Calculated properties

[r²SCAN] full-Heusler LiIrGa2: elastic constant (C11) = 157 GPa, elastic constant (C12) = 134 GPa, elastic constant (C44) = 93.9 GPa
[r²SCAN] BaBiO2F in P21/m: elastic constant (C46) = -3.0 GPa
[r²SCAN] LiYbSb in Pnma: elastic constant (C11) = 79.1 GPa, elastic constant (C12) = 25.6 GPa, elastic constant (C13) = 11.0 GPa, elastic constant (C22) = 92.4 GPa, elastic constant (C23) = 34.9 GPa, elastic constant (C33) = 60.1 GPa
[r²SCAN] TlC3H2Se in P-1: elastic constant (C11) = 30.6 GPa, elastic constant (C12) = 9.0 GPa, elastic constant (C13) = 6.8 GPa, elastic constant (C22) = 20.9 GPa, elastic constant (C23) = 12.5 GPa, elastic constant (C33) = 57.1 GPa
[r2SCAN+rVV10] C8H22CeCl3O3 in P-1: elastic constant (C11) = 24.3 GPa, elastic constant (C12) = 11.4 GPa, elastic constant (C13) = 4.3 GPa, elastic constant (C22) = 30.9 GPa, elastic constant (C23) = 4.8 GPa, elastic constant (C33) = 16.2 GPa
[r²SCAN] HfGa2Al in I-4m2: elastic constant (C11) = 204 GPa, elastic constant (C12) = 107 GPa, elastic constant (C13) = 49.8 GPa, elastic constant (C33) = 221 GPa, elastic constant (C44) = 90.6 GPa, elastic constant (C66) = 134 GPa
[r2SCAN+U] Mn2VSbO6 in P21/c: elastic constant (C11) = 302 GPa, elastic constant (C12) = 146 GPa, elastic constant (C13) = 119 GPa, elastic constant (C22) = 347 GPa, elastic constant (C23) = 128 GPa, elastic constant (C33) = 267 GPa
[r²SCAN] BaSn(PO4)2 in C2/m: elastic constant (C11) = 93.0 GPa, elastic constant (C12) = 50.5 GPa, elastic constant (C13) = 23.7 GPa, elastic constant (C22) = 210 GPa, elastic constant (C23) = 62.9 GPa, elastic constant (C33) = 130 GPa
[r²SCAN] Pd3Bi2S2 in I213: elastic constant (C11) = 99.4 GPa, elastic constant (C12) = 58.8 GPa, elastic constant (C44) = 12.5 GPa
[r2SCAN+rVV10] SbSeS5 in P1: elastic constant (C45) = -1.7 GPa, elastic constant (C46) = 0.9 GPa, elastic constant (C56) = 2.7 GPa
[r²SCAN] Ca2Ag7 in Cmcm: elastic constant (C11) = 109 GPa, elastic constant (C12) = 55.2 GPa, elastic constant (C13) = 48.3 GPa, elastic constant (C22) = 107 GPa, elastic constant (C23) = 51.0 GPa, elastic constant (C33) = 118 GPa
[r²SCAN] RbLa9Ir4O24 in I4/m: elastic constant (C11) = 172 GPa, elastic constant (C12) = 82.6 GPa, elastic constant (C13) = 99.9 GPa, elastic constant (C33) = 289 GPa, elastic constant (C44) = 56.2 GPa, elastic constant (C66) = 47.8 GPa
[r²SCAN] SrCuAl2 in Cmcm: elastic constant (C11) = 130 GPa, elastic constant (C12) = 26.3 GPa, elastic constant (C13) = 35.1 GPa, elastic constant (C22) = 83.9 GPa, elastic constant (C23) = 18.1 GPa, elastic constant (C33) = 118 GPa
[r2SCAN+U] ZnNiP2O7 in P-1: elastic constant (C44) = 55.9 GPa, elastic constant (C55) = 55.0 GPa, elastic constant (C66) = 62.7 GPa, elastic constant (C14) = -0.2 GPa, elastic constant (C15) = 6.2 GPa, elastic constant (C16) = 5.5 GPa
[r²SCAN] Y3Cu4Ga2 in C2/m: elastic constant (C46) = -5.5 GPa
[r²SCAN] RuRh5B4 in C2/m: elastic constant (C44) = 101 GPa, elastic constant (C55) = 100 GPa, elastic constant (C66) = 116 GPa, elastic constant (C15) = 6.5 GPa, elastic constant (C25) = 1.0 GPa, elastic constant (C35) = -47.7 GPa
[r²SCAN] ThFe2SiC in Cmcm: elastic constant (C11) = 259 GPa, elastic constant (C12) = 95.7 GPa, elastic constant (C13) = 111 GPa, elastic constant (C22) = 282 GPa, elastic constant (C23) = 51.2 GPa, elastic constant (C33) = 250 GPa
[r²SCAN] BaSr3Au2 in C2/m: elastic constant (C44) = 7.9 GPa, elastic constant (C55) = 9.7 GPa, elastic constant (C66) = 13.8 GPa, elastic constant (C15) = 0.7 GPa, elastic constant (C25) = 2.6 GPa, elastic constant (C35) = 0.2 GPa
[r2SCAN+U] NiMnAsO6 in P-31c: elastic constant (C11) = 361 GPa, elastic constant (C12) = 145 GPa, elastic constant (C13) = 94.5 GPa, elastic constant (C33) = 220 GPa, elastic constant (C44) = 74.9 GPa, elastic constant (C15) = -14.0 GPa
[r²SCAN] Ba2As6O11 in P1: elastic constant (C11) = 104 GPa, elastic constant (C12) = 29.2 GPa, elastic constant (C13) = 23.8 GPa, elastic constant (C22) = 52.8 GPa, elastic constant (C23) = 13.7 GPa, elastic constant (C33) = 41.0 GPa
[r²SCAN] MgPt2 in C2/m: elastic constant (C11) = 266 GPa, elastic constant (C12) = 142 GPa, elastic constant (C13) = 116 GPa, elastic constant (C22) = 255 GPa, elastic constant (C23) = 139 GPa, elastic constant (C33) = 293 GPa
[r2SCAN+rVV10] C16H24Mn2N2O10 in P-1: elastic constant (C44) = 7.7 GPa, elastic constant (C55) = 10.6 GPa, elastic constant (C66) = 28.7 GPa, elastic constant (C14) = 3.2 GPa, elastic constant (C15) = 2.4 GPa, elastic constant (C16) = -12.5 GPa
[r²SCAN] RbCrUO6(OH)·H2O in P21/c: elastic constant (C11) = 22.3 GPa, elastic constant (C12) = 15.2 GPa, elastic constant (C13) = 12.9 GPa, elastic constant (C22) = 38.7 GPa, elastic constant (C23) = 11.7 GPa, elastic constant (C33) = 42.5 GPa
[r²SCAN] LaY2Mg3RhIr2 in Amm2: elastic constant (C44) = 33.8 GPa, elastic constant (C55) = 49.1 GPa, elastic constant (C66) = 45.3 GPa
[r²SCAN] BaPdAl2 in Cmcm: elastic constant (C44) = 21.2 GPa, elastic constant (C55) = 50.2 GPa, elastic constant (C66) = 17.7 GPa
[r²SCAN] Ca5In2N4 in Cmce: elastic constant (C44) = 50.7 GPa, elastic constant (C55) = 57.5 GPa, elastic constant (C66) = 40.3 GPa
[r2SCAN+U+rVV10] C4H20Cl4CoN2O4 in P-1: elastic constant (C24) = 0.9 GPa, elastic constant (C25) = 0.8 GPa, elastic constant (C26) = 1.8 GPa, elastic constant (C34) = 1.7 GPa, elastic constant (C35) = 4.5 GPa, elastic constant (C36) = 0.8 GPa
[r²SCAN] CsPr(CO3)2 in P-1: elastic constant (C45) = 2.6 GPa, elastic constant (C46) = 0.7 GPa, elastic constant (C56) = -5.8 GPa
[r²SCAN] calcium pyroantimonate (Ca2Sb2O7) in Fd-3m: elastic constant (C11) = 289 GPa, elastic constant (C12) = 101 GPa, elastic constant (C44) = 113 GPa
[r²SCAN] BaRh2(P2O7)2 in P-1: elastic constant (C11) = 202 GPa, elastic constant (C12) = 34.1 GPa, elastic constant (C13) = 1.5 GPa, elastic constant (C22) = 202 GPa, elastic constant (C23) = 3.6 GPa, elastic constant (C33) = 131 GPa
[r²SCAN] KNaGeO3 in Pna21: elastic constant (C11) = 70.5 GPa, elastic constant (C12) = 35.4 GPa, elastic constant (C13) = 34.3 GPa, elastic constant (C22) = 114 GPa, elastic constant (C23) = 30.9 GPa, elastic constant (C33) = 75.7 GPa
[r2SCAN+rVV10] C6H18FeHgN4S5Sb2 in P-1: elastic constant (C11) = 39.6 GPa, elastic constant (C12) = 11.6 GPa, elastic constant (C13) = 7.3 GPa, elastic constant (C22) = 32.5 GPa, elastic constant (C23) = 12.6 GPa, elastic constant (C33) = 31.7 GPa